Computed values

Q: What does r²SCAN+U give for Zn2VWO6 (P2_1/c)?
A: The Pugh's ductility index (B/G) is 2.32, the longitudinal sound velocity is 6.60 km s⁻¹, the shear-wave speed c_s is 3.45 km s⁻¹, the mean sound velocity v_m is 3.86 km s⁻¹, the Debye temperature θ_D is 528 K and the glass limit of κ_lat is 1.6 W/(m·K).

Task: estimate the r2SCAN result for CaRh4Ga6 (P-6m2).
Answer: mean Bader basin volume V_Bader of Ca 13.3 Å³, mean Bader basin volume V_Bader of Rh 19.9 Å³ and mean Bader basin volume V_Bader of Ga 14.3 Å³

Q: What does r2SCAN give for TiNbPt6 (P4/mmm)?
A: The orbital-resolved DOS at E_F for Ti 3d (eV⁻¹ per Ti atom) is 1.87, the orbital-resolved DOS at E_F for Nb 4d (eV⁻¹ per Nb atom) is 1.94 and the orbital-resolved DOS at E_F for Pt 5d (eV⁻¹ per Pt atom) is 0.29.

Q: What does r2SCAN give for TaCoNi6 (P4/mmm)?
A: The calculated E_gap is 0.0 eV.

Task: estimate the r²SCAN+rVV10 result for zinc dinitrate (R3).
Answer: electron effective mass m* 1.30 m₀

Task: estimate the r2SCAN result for Mg2NiGa (P63/mmc) (remark: metallic, and in good metals electrons carry most of the heat).
Answer: Pugh's ductility index (B/G) 1.58, longitudinal sound velocity 5.61 km s⁻¹, shear-wave speed c_s 3.28 km s⁻¹, mean sound velocity v_m 3.64 km s⁻¹, Debye temperature θ_D 426 K and glass limit of κ_lat 1.0 W/(m·K)

Q: What does r2SCAN give for CaY3Au2 (Pmc2_1)?
A: The reflectance at 450 nm is 42 %, the reflectance at 550 nm is 47 %, the reflectance at 633 nm is 52 % and the reflectance at 650 nm is 53 %.

Task: estimate the r2SCAN result for Mg2Rh3In (Cmmm).
Answer: free-carrier plasma frequency 5.85 eV, rms electron group velocity at E_F 7.31 ×10⁵ m/s, resistivity–mean free path product (ρλ) 10.8 ×10⁻¹⁶ Ω m², lowest plasma frequency ω_p 5.63 eV, largest intraband plasma frequency 6.00 eV and product of resistivity and electron mean free path along the most favourable axis 9.80 ×10⁻¹⁶ Ω m²

Task: estimate the HSE06 result for KNaCeCl6 (P-31c).
Answer: calculated E_gap 3.3 eV

Q: What does r2SCAN give for NbMnB4 (P6/mmm)?
A: The Nb 4d PDOS per atom integrated over occupied states is 4.1, the occupied Nb 4d band center relative to the Fermi level is -4.54 eV, the Mn 3d PDOS per atom integrated over occupied states is 5.7, the occupied Mn 3d band center relative to the Fermi level is -3.44 eV, the B 2p PDOS per atom integrated over occupied states is 2.6 and the occupied B 2p band center relative to the Fermi level is -6.18 eV.

Q: What does r2SCAN give for SrMg11Pd (C2/m)?
A: The g(E_F) is 0.54 per eV per atom.

Q: What does r2SCAN give for Pd2Zn6Al (C2/m)?
A: The interband ε_2 at 3 eV is 15 and the interband ε_2 at 5 eV is 5.3.